MACE-MPA-0 (machine-learned potential) gives CuAlC2O6 (R-3) an elastic constant C11 of 230.9 GPa, an elastic constant C12 of 76.71 GPa, an elastic constant C13 of 51.50 GPa, an elastic constant C33 of 109.3 GPa and an elastic constant C44 of 1.15 GPa.
PBEsol gives Hf2GeSiO8 (#119) (+3% shear strain between [110] and [001]) a mean NN distance of 1.758 angstrom, a minimum distance from Hf to its nearest neighbors of 2.081 angstrom and a first-shell Hf bond distance (max.) of 2.323 angstrom.
HSE06@PBE gives BiSb3SeTe5 (#8) (remark: doubtful: the gap is so narrow that the bands may be crossed or inverted) a calculated energy gap of 0.02 eV.
rigid-ion Morse (force field) gives ordered Mg0.25Zn0.75O (#156) (+1.6% uniaxial strain along [1-100]) an E_strain of 0.916 meV per atom and a longitudinal stress in uniaxial tension (+) or compression (−) of 1.579 GPa.